Computed values

Compound; Symmetry; Case; Functional; Remark; E_form [eV atom⁻¹]
RbLi2BiCl6; R-3; -; DFT-HSE06; doubtful: it includes the strain energy of another functional's geometry; -1.61
MoCd6; Fm-3m; -; PET-OMat-S (machine-learned potential); -; 0.13
Eu₂CN₂Cl₂; C2/m, No. 12; -; DFT-PBEsol; -; -1.58
Ta₄V₆PbSi; P3̄m1, No. 164; -; PET-OMat-S (machine-learned potential); -; -0.08
Rb₂TeO₂F₄; I4/m, No. 87; -; SCAN; -; -2.26
SrB₂O₄; Cccm, No. 66; -; MACE-MPA-0 (machine-learned potential); -; -2.78
CaPd₂GeSi; P4/nmm, No. 129; -; MACE-MPA-0 (machine-learned potential); -; -0.73
Cs2IrF6; P-3m1; -; DFT-r2SCAN; -; -2.45
TaS₃; Cmcm, No. 63; -; rVV10; -; -0.91
PbSeS; P2/m, No. 10; -; MACE-MPA-0 (machine-learned potential); -; -0.29
Au₇Al; I4/mmm, No. 139; -; OFR2; doubtful: it includes the strain energy of another functional's geometry; -0.11
TiNbCo2Cu; Ama2; -; optPBE-vdW; doubtful: it includes the strain energy of another functional's geometry; -0.17
Ti2WAl2; P4/mbm; -; DFT-r2SCAN; -; -0.18
In4AlP3SbAs; Cc; P1 order with 100% unlike pairs; vdW-DF2; doubtful: it includes the strain energy of another functional's geometry; -0.21
LiTiHf₂O₆; I4/m, No. 87; -; SevenNet-0 (machine-learned potential); -; -2.71
MgCuSn₂; Cmcm, No. 63; -; PET-OMat-S (machine-learned potential); -; -0.03